At the r²SCAN level, an In atom (bonded to 5 O; 2.21 Å from the defect) at an O vacancy (charge +2; the missing O was bonded to 3 In; nearest metals In at 2.1 Å, In at 2.2 Å, In at 2.2 Å, Zn at 3.0 Å and In at 3.2 Å) in amorphous InGaZnO4 (remark: not checked against measurements; a learned potential made the glass; without the cell's charged background, about 0.2 eV higher per unit of positive charge; with the core hole its sign may differ) shows a ΔEB(In 1s, initial state) with respect to the pristine-film In average of 0.24 eV and an initial-state chemical shift of the In 1s XPS binding energy from the same atom's defect-free value of -0.01 eV.